First-principles data

According to DFT-HSE06, a mercury-on-indium substitution (HgIn) in rhombohedral InAg₅ (R3m, No. 160) (1-in-4 replacement) (remark: doubtful) has a DOS near E_F (about ±0.4 eV) of 0.238 states/eV per atom.
At the vdW-DF-cx level, the (101) surface of KRh2P2 (I4/mmm) (3.7 Å film) shows a workfunction of 4.1 eV.
At the DFT-PBEsol level, tetragonal PdY₂Ca (P4/mmm, No. 123) shows a DOS near E_F (about ±0.2 eV) of 1.155 states/eV per atom, a shear modulus (VRH average) of 19.45 GPa, a Young's modulus E in the Hill approximation of 50.92 GPa, a C11 of 84.26 GPa, a C12 of 28.28 GPa and a C13 of 30.28 GPa.
At the HSE06+D3(BJ) level, a two-dimensional structure of monoclinic ReMoS₄ (Pm, No. 6) (layer count 2) shows an effective mass of electrons of 1.08 mₑ.
At the DFT-r2SCAN level, monoclinic Mo₂V (C2/m, No. 12) shows a minimum interatomic distance of 2.643 Å.
At the r2SCAN+rVV10 level, a (100) slab of tetragonal Co₃RhMn₄ (I4/mmm, No. 139) (6.1 Å slab) shows a net spin moment of 2.6 μ_B/atom.
At the evGW@r2SCAN level, orthorhombic BeGeP₂ (Fdd2, No. 43) shows a strong-absorption onset (α = 10 μm⁻¹) of 3.213 eV, a reflectance at 589 nm of 28.88 %, a refractive index n (λ = 589 nm) of 3.323, a k at 589 nm of 0.000, a refractive index n (λ = 193 nm) of 2.128 and a k at 193 nm of 3.123.
According to DFT-PBEsol, tetragonal Nb₂Hf₃C₃N₂ (I4/mmm, No. 139) has a calculated bandgap energy of 0.0 eV.